Computed values

r2SCAN run on BiMgO3 (No. 148) finished: lattice parameter a = 5.568 Å, lattice parameter c = 15.05 Å, density = 6.936 g/cc, mean nearest-neighbour (NN) spacing = 2.074 Å
r2SCAN run on ordered In0.5Al0.5N (No. 156), -0.75% strain applied along the [0001] axis finished: lattice parameter a = 3.323 Å, lattice parameter c = 10.79 Å, density = 5.465 g/cc, mean nearest-neighbour (NN) spacing = 1.966 Å, shortest In–X distance (X in the first shell) = 2.090 Å, maximum first-shell In–neighbour separation r_max = 2.188 Å